Task: estimate the HSEsol result for Sn$_7$Se$_2$Te$_5$ (C2/m) (+4.5% [100]/[010] shear strain).
Answer: theoretical bandgap energy 0.00 eV

Task: estimate the HSE06 result for silica (SiO$_2$) (C222$_1$) (+2.4% [100]/[010] shear strain).
Answer: theoretical bandgap energy 7.51 eV
Experimentally, unstrained SiO2 (phase not stated) has a band gap of 9.0 eV (300 K).

Task: estimate the HSE06 result for YHOSe (P2$_1$/m) ((001) biaxial strain, ε = -1.5%).
Answer: theoretical bandgap energy 2.97 eV

Task: estimate the LAK result for CdAl$_4$N$_4$Te (R3m).
Answer: theoretical bandgap energy 0.00 eV

Q: What does WC give for Li$_6$PO$_5$I (F$\bar{4}$3m)?
A: The theoretical bandgap energy is 5.15 eV.

Q: What does evGW@r2SCAN give for Cd$_3$Sc$_3$As$_3$SeS$_2$ (Cm)?
A: The theoretical bandgap energy is 2.49 eV.

Task: estimate the PBEsol+D3 result for Na$_2$CdSiSe$_2$Te$_2$ (C2).
Answer: theoretical bandgap energy 0.95 eV

Task: estimate the vdW-DF-cx result for RbLi2SbBr6 (#148) (+0.8% biaxial strain in the (0001) plane).
Answer: theoretical bandgap energy 2.98 eV

Q: What does HSE06 give for Sr$_6$S$_5$ (C2/m) (in the Ca$_6$S$_5$ lattice)?
A: The theoretical bandgap energy is 0.37 eV.

Task: estimate the r2SCAN+rVV10 result for Au$_6$BSn$_2$ (Fm$\bar{3}$m).
Answer: theoretical bandgap energy 0.00 eV

Task: estimate the mBJ result for C40 CrSi2 (P6222).
Answer: theoretical bandgap energy 0.54 eV
When it is measured, the band gap is 0.3 eV (approximate value).

Q: What does optB88-vdW give for In$_2$Ga$_3$As$_4$Sb (R3m)?
A: The theoretical bandgap energy is 0.00 eV.

Task: estimate the PBE0 result for LuBiO$_3$ (R$\bar{3}$) (at 6 GPa).
Answer: theoretical bandgap energy 4.30 eV

Q: What does r2SCAN+SOC give for HfZr$_2$MoN$_4$ (P$\bar{6}$m2)?
A: The theoretical bandgap energy is 0.00 eV.

Q: What does r2SCAN+D3(BJ)-ATM give for SrO4 (C2/c)?
A: The theoretical bandgap energy is 0.00 eV.

Q: What does HSE06 give for TiTa5Pt2 (P-4m2)?
A: The theoretical bandgap energy is 0.00 eV.